Computed values

Crystal	Space group	System	Method	Remark	Result
PtSi (platinum silicide)	Pnma	MnP structure with b < a < c, sheared on the (101) plane in the [010] direction, remaining stresses relaxed to zero	DFT (r2SCAN)	in r2SCAN the structure is unstable, or nearly so, even before it's strained	ε_⊥ (normal to the slip plane) at shear strain γ = 15.4% 0.9 %; ε_⊥ (normal to the slip plane) at shear strain γ = 17.5% 1.7 %; ε_⊥ (normal to the slip plane) at shear strain γ = 21% 5.9 %
LiTaO3 (lithium tantalum oxide)	R3c	LiNbO3 structure, (11-20) biaxial tension, equal in-plane strains, zero out-of-plane normal stress	DFT (r2SCAN)	-	ε_zz at ε_xx = ε_yy = 0.8% -0.5 %; ε_zz at ε_xx = ε_yy = 2% -1.1 %; ε_zz at ε_xx = ε_yy = 4% -2.1 %; ε_zz at ε_xx = ε_yy = 6% -3.0 %
ZrN (zirconium nitride)	Fm-3m	(110)[001] shear loading, all other σ_ij = 0	DFT (r2SCAN)	past the first instability in r2SCAN	ε_⊥ (normal to the slip plane) at shear strain γ = 35% -1.5 %; ε_⊥ (normal to the slip plane) at shear strain γ = 38.5% -2.0 %; ε_⊥ (normal to the slip plane) at shear strain γ = 42% -2.7 %; ε_⊥ (normal to the slip plane) at shear strain γ = 43.8% -3.1 %
RuSi (ruthenium silicide)	Pm-3m	(110)[001] shear with a fixed superimposed hydrostatic pressure of 8 GPa, other stresses relaxed to their hydrostatic values, stress and strain in excess of the hydrostatic preload	DFT (r2SCAN)	past the first instability in r2SCAN	ε_⊥ (normal to the slip plane) at shear strain γ = 35% 9.7 %
GaSb (gallium antimonide)	F-43m	stretched equally in all directions within (100), thickness unconstrained	DFT (r2SCAN)	-	ε_zz at ε_xx = ε_yy = 12% -11.9 %; ε_zz at ε_xx = ε_yy = 14% -14.9 %; ε_zz at ε_xx = ε_yy = 16% -18.7 %; ε_zz at ε_xx = ε_yy = 18% -23.0 %; ε_zz at ε_xx = ε_yy = 20% -30.7 %
intermetallic CuBe	Pm-3m	(112)[-1-11] shear loading, all other σ_ij = 0	DFT (r2SCAN)	the structure may change to another form before the highest stress	ε_⊥ (normal to the slip plane) at shear strain γ = 24.5% 6.0 %; ε_⊥ (normal to the slip plane) at shear strain γ = 26.2% 6.3 %; ε_⊥ (normal to the slip plane) at shear strain γ = 28% 6.5 %; ε_⊥ (normal to the slip plane) at shear strain γ = 28.6% 6.5 %; ε_⊥ (normal to the slip plane) at shear strain γ = 29.2% 6.6 %; ε_⊥ (normal to the slip plane) at shear strain γ = 30.3% 6.7 %